Within transition-state theory on optB88-vdW//r2SCAN+rVV10, the reaction O-H* + HfCpCl3 → O-HfCl3* + CpH (HfCpCl3 = trichloro(cyclopentadienyl)hafnium) at a full inhibitor layer of acetic acid (bound by AcOH + OH* → C2H3O2* + H2O; 3.4 per nm²) on amorphous SiO2 with 4.1 OH per nm² (1.45 nm² cell, gas at 10 Pa) (remark: not checked against measurements; one patch of a glass that a learned potential made; the slab has a lower form; with estimated vibrations) is found to have a decadic logarithm of the rate coefficient in s⁻¹ for reaction out of the adsorbed state at 250 °C of -9.3.